Computed values

According to r2SCAN-D4//ωB97X-D3(BJ), gaseous YBr (name: yttrium monobromide) (remark: not checked against measurements) has a vertical ionization energy of 6.15 eV, an adiabatic ionization energy of 6.13 eV, a vertical electron affinity of 1.00 eV, an adiabatic electron affinity of 1.11 eV and an anion vertical detachment energy of 1.21 eV.
At the ωB97M-V//ωB97X-D3(BJ) level, gaseous RhF5 (name: rhodium pentafluoride) (remark: not checked against measurements; unsure, as CCSD(T) disagrees) shows a vertical ionization energy of 13.20 eV.
According to r2SCAN-D4//ωB97X-D3(BJ), gaseous WMe6 (name: hexamethyltungsten) (remark: not checked against measurements) has a vertical ionization energy of 8.25 eV, an adiabatic ionization energy (the cation is rearranged) of 5.88 eV, a vertical electron affinity of 0.88 eV, an adiabatic electron affinity of 1.40 eV and an anion vertical detachment energy of 1.52 eV.
According to ωB97M-V//ωB97X-D3(BJ), gaseous Ti(C5Me5)(OMe) (name: methoxo(pentamethylcyclopentadienyl)titanium) (remark: not checked against measurements) has a vertical ionization energy of 5.56 eV and an adiabatic ionization energy of 5.48 eV.
At the PBE0-D3(BJ)//ωB97X-D3(BJ) level, gaseous MoCp2(OMe)2 (name: bis(cyclopentadienyl)dimethoxomolybdenum) (remark: not checked against measurements) shows a vertical ionization energy of 6.17 eV and an adiabatic ionization energy of 5.82 eV.
According to r2SCAN-D4//ωB97X-D3(BJ), gaseous InCl3(PMe3) (name: trichloro(trimethylphosphine)indium) (remark: not checked against measurements) has a vertical ionization energy of 9.29 eV, an adiabatic ionization energy (the cation is in loosely held pieces) of 8.66 eV, an adiabatic electron affinity of 1.40 eV and an anion vertical detachment energy of 2.68 eV.
At the PBE0-D3(BJ)//ωB97X-D3(BJ) level, gaseous AlClBr (name: bromochloroaluminium) (remark: not checked against measurements) shows a vertical ionization energy of 8.73 eV, a vertical electron affinity of 1.79 eV, an adiabatic electron affinity of 2.30 eV and an anion vertical detachment energy of 2.81 eV.
According to CCSD(T)//ωB97X-D3(BJ), gaseous InCl2(OMe) (name: dichloro(methoxo)indium) (remark: not checked against measurements) has a vertical ionization energy of 10.54 eV, an adiabatic ionization energy of 9.71 eV, a vertical electron affinity of 0.84 eV, an adiabatic electron affinity of 2.10 eV and an anion vertical detachment energy of 3.36 eV.
At the PBE0-D3(BJ)//ωB97X-D3(BJ) level, gaseous W(C2H4)(CO)5 (name: pentacarbonyl(ethylene)tungsten) (remark: not checked against measurements) shows a vertical ionization energy of 8.03 eV and an adiabatic ionization energy of 7.92 eV.
According to B2GP-PLYP-D3(BJ)//ωB97X-D3(BJ), gaseous GeEt4 (name: tetraethylgermane) (remark: not checked against measurements) has a vertical ionization energy of 9.21 eV and an adiabatic ionization energy of 8.31 eV.
According to PBE0-D3(BJ)//ωB97X-D3(BJ), gaseous Ir(CO) (name: carbonyliridium) (remark: not checked against measurements) has a vertical ionization energy of 8.62 eV and an adiabatic ionization energy of 8.57 eV.
According to CCSD(T)//ωB97X-D3(BJ), gaseous SbF (name: antimony monofluoride) (remark: not checked against measurements) has a vertical ionization energy of 8.65 eV, an adiabatic ionization energy of 8.60 eV, a vertical electron affinity of 1.18 eV, an adiabatic electron affinity of 1.26 eV and an anion vertical detachment energy of 1.32 eV.
At the PBE0-D3(BJ)//ωB97X-D3(BJ) level, gaseous MoCp(CO)2 (name: dicarbonyl(cyclopentadienyl)molybdenum) shows a vertical ionization energy of 7.16 eV.
According to PBE0-D3(BJ)//ωB97X-D3(BJ), gaseous OsO (name: osmium monoxide) (remark: a ground state's spin is unsure; lacks the spin-orbit correction) has a vertical ionization energy of 9.11 eV.
According to ωB97M-V//ωB97X-D3(BJ), gaseous TaS2 (name: tantalum disulfide) (remark: not checked against measurements) has a vertical ionization energy of 8.31 eV and an adiabatic ionization energy of 8.25 eV.
At the r2SCAN-D4//ωB97X-D3(BJ) level, gaseous Ru(C2H4) (name: (ethylene)ruthenium) (remark: not checked against measurements) shows a vertical ionization energy of 6.97 eV, an adiabatic ionization energy of 6.91 eV, a vertical electron affinity of 0.55 eV, an adiabatic electron affinity of 0.57 eV and an anion vertical detachment energy of 0.55 eV.